Task: estimate the r2SCAN result for a Sn_{In} center in orthorhombic Pd8In2Bi [Cmmm] (1 in every 6 substituted).
Answer: energy of substitution -0.03 eV